Q: What does PBEsol ΔSCF on r²SCAN+rVV10 geometries give for a C atom (in C2H5S; bonded to 2 H, C and S) of the adsorbed product of the step OH* + EtSH → SEt* + H2O on hydroxylated anatase TiO2(001), with 4.7 terminal OH per nm² (coverage 0.78 per nm²) (remark: not checked against measurements; the real surface's full reconstruction is left out; the product may have lower forms)?
A: The core-level C 1s binding-energy shift (relative to C bonded to 2 H, C and S in gaseous EtSH) is -1.24 eV.

Task: estimate the PBE0-D3(BJ)//ωB97X-D3(BJ) result for gaseous Mo(cod)(CO)2 (name: dicarbonyl(1,5-cyclooctadiene)molybdenum) (remark: not checked against measurements).
Answer: first vertical ionization energy 6.56 eV, IE_ad 6.36 eV, EA_vert 0.87 eV, electron affinity E(optimized neutral) − E(optimized anion) 1.12 eV and vertical detachment energy (VDE) of the anion 1.45 eV

Q: What does detailed balance with unit sticking on optB88-vdW//rev-vdW-DF2 give for AlCl2F adsorbed on Al-terminated Al3Ti(110) (remark: the same calculation in rev-vdW-DF2 missed its lab check on binding energies)?
A: The log10 k_des(200 °C) in s⁻¹ is -5.0, the log10 k_des(300 °C) in s⁻¹ is -1.2 and the log10 k_des(400 °C) in s⁻¹ is 1.5.

Task: estimate the ωB97M-V//ωB97X-D3(BJ) result for gaseous MoCpH (name: (cyclopentadienyl)hydridomolybdenum) (remark: a ground state's spin is unsure).
Answer: Mo 4d contribution to the orbital from which the electron is removed in vertical ionisation 82 %, C 2p contribution to the orbital from which the electron is removed in vertical ionisation 16 % and √⟨r²⟩ of the orbital emptied upon vertical ionization 1.5 Å

Task: estimate the r²SCAN ΔSCF on r²SCAN+rVV10 geometries result for a surface W atom (bonded to 10 W, and to C of the adsorbate; level with the adsorbate-free surface's top heavy atom) beside reacted SiMe2(NMe2)2 (split into C5H15N2Si (on W) and CH3 (on W)) on clean W(110) surface (coverage 0.88 per nm²) (remark: its lab check passed, but had no case like this; other products may be lower).
Answer: EB(W 4f7/2) (EF = 0, calibrated to one experimental line) 31.18 eV, EB(W 4f7/2) − EB(substrate W 4f7/2) -0.21 eV, initial-state term of ΔEB(W 4f7/2) relative to the substrate line -0.10 eV and final-state (screening) contribution to the W 4f7/2 binding energy shift from the substrate line -0.11 eV

Q: What does detailed balance with unit sticking on r²SCAN+rVV10//rev-vdW-DF2 give for SiH3N(CH3)2 on the Si-terminated C49-TiSi2(021) surface (a < c < b) (remark: the same calculation in rev-vdW-DF2 missed its lab check on binding energies; the surface itself rearranges)?
A: The log10 k_des(200 °C) in s⁻¹ is 5.0, the log10 k_des(300 °C) in s⁻¹ is 7.4 and the log10 k_des(400 °C) in s⁻¹ is 9.1.

Task: estimate the r²SCAN+rVV10 result for NiCp2 adsorbed on bare Cu(111) (coverage 1.14 per nm², intact).
Answer: net charge of the adsorbed species by Bader partitioning 0.08 e, change in work function on adsorption (ΔΦ) -1.31 eV and size of the Hirshfeld-partitioned spin moment on the adsorbed species 1.69 μB

Task: estimate the r²SCAN+rVV10 result for wurtzite Al0.67Sc0.33N with Mg on 8.33% of the cation sites and O on 8.33% of the anion sites (stress-free, one quasi-random Al28Sc16Mg4N44O4 cell, lowest unconstrained path found for polarization reversal in 48 formula units).
Answer: volume per cation site at the transition state 22.85 Å³, c/a at the transition state 1.389 and theoretical E_gap (at the transition state) 2.45 eV

Task: estimate the transition-state theory on optB88-vdW//r²SCAN+rVV10 (no better than guessing on published processes) result for the initial uptake of tetrakis(tert-butoxo)hafnium after the inhibitor butanethiol (100 Pa; a full layer wherever it stays) on bare copper(111) versus amorphous HfO2, OH coverage 6.7 nm⁻² (precursor at 10 Pa) (remark: r2SCAN+rVV10 missed its lab check on sticking probabilities; first steps on ideal surfaces, not a film's selectivity; one patch of a glass that a learned potential made; the limits are for a further step that takes 1 s or no time; this approach missed its lab check on selectivity; uptake on Cu(111) is rough; uptake on HfO2 is rough).
Answer: lower bound on the base-10 logarithm of the uptake rate on Cu(111) relative to HfO2 at 150 °C -45.3, lower bound on the base-10 logarithm of the uptake rate on Cu(111) relative to HfO2 at 250 °C -25.5, upper limit of log10(R_Cu(111)/R_HfO2) for uptake at 150 °C -9.7 and upper limit of log10(R_Cu(111)/R_HfO2) for uptake at 250 °C -7.3

Q: What does HSE06 on r²SCAN+rVV10 geometries give for a vacuum-separated HfO2 (100) slab containing 5 cation planes and constructed from the antipolar orthorhombic structure (space group Pbca) (indexed on a 10.0 × 5.2 × 5.0 Å cell, bare) (remark: this method missed its lab check; the k-mesh can miss a band edge)?
A: The ionization energy from the bulk VBM at the surface with the higher vacuum level is 8.73 eV and the IP (bulk VBM, lower-vacuum-level side) is 8.46 eV.

Q: What does ωB97M(2)//PBE0-D3(BJ) give for the gas-phase reaction Si(OMe)3(OiPr) → Si(OMe)2(OiPr) + OMe (remark: not checked against measurements)?
A: The bond-breaking enthalpy at 298 K is 520.2 kJ/mol.

Q: What does r²SCAN+rVV10 give for (La, Ta) co-doped monoclinic HfO2 (P21/c) with 6.25% La and 6.25% Ta on the cation sites (clamped to the polar phase's (001) plane at -2% biaxial strain, in its own lowest orientation, one quasi-random Hf28La2Ta2O64 cell)?
A: The mass per unit volume is 10.166 g/cm^3 and the effective polar vibrational mode frequency is 339 cm^-1.